According to PET-OMat-S (machine-learned potential), 2H-SiC (biaxially strained by -0.8% in the (0001) plane) has an energy relative to the unstrained structure of 2.509 meV per atom and an average in-plane stress (σxx + σyy)/2 (tensile > 0) of -4.870 GPa.
According to PBE0@PBE, cubic SrCl₂ (biaxially strained by +1% in the (110) plane) has a theoretical direct band gap of 7.610 eV. As measured, unstrained SrCl2 (Fm-3m) has a band gap of 7.5 eV.
According to DFT (PBEsol), ZnGeN₂ (R3̄m, No. 166) (biaxially strained by -2.4% in the (0001) plane) (remark: doubtful) has a mh* (harmonic average over directions) of 0.609 m_e.
According to DFT (PBEsol), AlBNP (P3m1, No. 156) (uniaxially strained by +0.5% along [112̄0]) has an a of 3.156 Å, a unit-cell parameter c of 5.300 Å, a mass density of 2.997 g/cm³, a mean nearest-neighbour (NN) spacing of 1.766 Å, a shortest B nearest-neighbour distance of 1.594 Å and a longest center-to-vertex distance in the B coordination polyhedron of 1.594 Å.
At the DFT (PBEsol) level, VZrTiC₂ (R3m, No. 160) (lattice fixed to that of TiTaVC₂) shows a (ρλ)_c of 17.23 10⁻¹⁶ Ω m².
At the AM05 level, AgScSe₂ (P3̄m1, No. 164) (biaxially strained by +1.5% in the (0001) plane, cell otherwise fixed) shows a theoretical direct band gap of 1.105 eV.
According to PET-OMat-S (machine-learned potential), ordered In₀.₅Al₀.₅P (P4̄m2, No. 115) (uniaxially strained by -2.4% along [100]) has an energy relative to the unstrained structure of 4.423 meV per atom and an axial stress under uniaxial loading (tensile positive) of -2.553 GPa.
According to PET-OMAD-S (machine-learned potential), PtCuAl2 (P2/m) has a polycrystalline shear modulus in the Voigt-Reuss-Hill approximation of 58.54 GPa, a Young's modulus E in the Hill approximation of 154.1 GPa, a ν_VRH of 0.316, a longitudinal wave speed cL in a polycrystal of 4.843 km s⁻¹, a transverse sound velocity vt of the polycrystalline aggregate of 2.510 km s⁻¹ and a Debye temperature from elastic wave velocities of 347.3 K.